{"formula": "V2Ir3Zn", "sg": "P4/mmm, No. 123", "case": "external pressure of 4.5 GPa", "xc": "rSCAN", "DOS within ~0.2 eV of E_F [states/eV per atom]": 0.851}
{"formula": "NbV4Ni", "sg": "F-43m, No. 216", "xc": "HISS", "DOS within ~0.2 eV of E_F [states/eV per atom]": 0.942}